Simulation summary

[GGA-PBEsol] Y2AgC in R-3m: lowest optical phonon at the zone centre (negative if imaginary) = 83.20 cm⁻¹
[r²SCAN] trigonal thallium cadmium rhodium iodide TlCdRhI6 in P312, no. 149: lowest optical phonon at the zone centre (negative if imaginary) = 16.42 cm⁻¹
[GGA-PBEsol] FeCu2Ga4 in I4/mmm: lowest optical phonon at the zone centre (negative if imaginary) = 73.08 cm⁻¹
[PET-OMat-S (machine-learned potential)] tetragonal intermetallic NbAu4 in I4/m, no. 87, -1.6% [001] uniaxial strain: lowest optical phonon at the zone centre (negative if imaginary) = 68.84 cm⁻¹
[r²SCAN] rhombohedral cesium lithium scandium bromide CsLi2ScBr6 in R-3, no. 148: lowest optical phonon at the zone centre (negative if imaginary) = 32.62 cm⁻¹, mean electronic relative permittivity = 2.794, long-wavelength refractive index (mean over directions) = 1.672, birefringence (extraordinary less ordinary index) = -0.120
[GGA-PBEsol] cubic tungsten germanide W3Ge in Pm-3n, no. 223, at the lattice parameters of Cr3Ge: lowest optical phonon at the zone centre (negative if imaginary) = 157.0 cm⁻¹
[r²SCAN] tetragonal intermetallic Ti4IrZn in P4/mmm, no. 123: lowest optical phonon at the zone centre (negative if imaginary) = 110.3 cm⁻¹
[r²SCAN] monoclinic ordered LiInTe0.5Se1.5 in C2, no. 5: lowest optical phonon at the zone centre (negative if imaginary) = 58.56 cm⁻¹
[r²SCAN] tetragonal intermetallic ZrAu in P4/nmm, no. 129: lowest optical phonon at the zone centre (negative if imaginary) = 88.33 cm⁻¹
[PET-MAD-S 1.6 (machine-learned potential)] orthorhombic ordered HgS0.75Se0.25 in Pmm2, no. 25: lowest optical phonon at the zone centre (negative if imaginary) = 20.81 cm⁻¹
[GGA-PBEsol] Ag2ScBO4 in I-4: lowest optical phonon at the zone centre (negative if imaginary) = 58.35 cm⁻¹
[GGA-PBEsol] tetragonal intermetallic Ti2CuPb in P4/mmm, no. 123: lowest optical phonon at the zone centre (negative if imaginary) = 103.6 cm⁻¹
[GGA-PBEsol] orthorhombic GaAl2BSb4 in Amm2, no. 38: lowest optical phonon at the zone centre (negative if imaginary) = 34.35 cm⁻¹, mean lattice thermal conductivity at 300 K = 20.04 W/(m K), mean lattice thermal conductivity at 300 K with a single isotope of each element = 20.49 W/(m K)
[PET-OMat-S+D3(BJ) (machine-learned potential)] Ga4P3Sb in Amm2: lowest optical phonon at the zone centre (negative if imaginary) = 41.28 cm⁻¹
[r²SCAN] D022 VNi3 in I4/mmm, no. 139, (001)-plane biaxial strain: -0.75%: lowest optical phonon at the zone centre (negative if imaginary) = 215.7 cm⁻¹
[SevenNet-l3i5 (machine-learned potential)] trigonal ordered Hg0.25Cd0.75S0.5Te0.5 in P3m1, no. 156: lowest optical phonon at the zone centre (negative if imaginary) = 20.80 cm⁻¹
[r²SCAN] trigonal MgAs2O6 in P-31m, no. 162, uniaxially strained by -2.4% along [11-20], zero transverse strain: lowest optical phonon at the zone centre (negative if imaginary) = 197.0 cm⁻¹
[r²SCAN] tetragonal yttrium copper silver carbide Y2CuAgC in P4/mmm, no. 123: lowest optical phonon at the zone centre (negative if imaginary) = 61.73 cm⁻¹
[MACE-MPA-0 (machine-learned potential)] YScGe2O7 in C2, -1.6% biaxial strain in the (001) plane: lowest optical phonon at the zone centre (negative if imaginary) = 75.38 cm⁻¹
[PET-MAD-S 1.6 (machine-learned potential)] orthorhombic intermetallic Ba2Zn2Al in Immm, no. 71: lowest optical phonon at the zone centre (negative if imaginary) = 57.38 cm⁻¹
[PET-MAD-S 1.6 (machine-learned potential)] Ti2WC2Si in P3m1: lowest optical phonon at the zone centre (negative if imaginary) = 72.80 cm⁻¹
[SevenNet-0 (machine-learned potential)] tetragonal Ba2Mg2As2O in I4/mmm, no. 139 (remark: doubtful: it relaxed to a cell whose proportions differ from the given one's by over 8%): lowest optical phonon at the zone centre (negative if imaginary) = -52.03 cm⁻¹
[r²SCAN] tetragonal lithium aluminum selenide in I-42d, no. 122, at the lattice parameters of LiAlS2: lowest optical phonon at the zone centre (negative if imaginary) = 71.10 cm⁻¹, mean electronic relative permittivity = 4.831, long-wavelength refractive index (mean over directions) = 2.198, birefringence (extraordinary less ordinary index) = 0.021
[r²SCAN] Hg2Zn3SSe4 in R3m, +3.6% biaxial strain in the (11-20) plane, other dimensions held: lowest optical phonon at the zone centre (negative if imaginary) = 21.41 cm⁻¹